According to DFT (r2SCAN), Al3Cu4MgLa2 (P-4m2, #115) has a mean net atomic charge of La from Bader analysis of 1.44 e, a mean net atomic charge of Mg from Bader analysis of 1.44 e, a mean net atomic charge of Cu from Bader analysis of -1.66 e and a mean net atomic charge of Al from Bader analysis of 0.77 e.